Simulation summary

cubic ordered Ga0.25Al0.75P (P-43m), Pd atom occupying a Ga lattice site (Pd_Ga), ordered phase of the alloy
functional: r2SCAN with HSE06 band edges
remark: a charge may not be stable
q_max (stable charge states): 2 e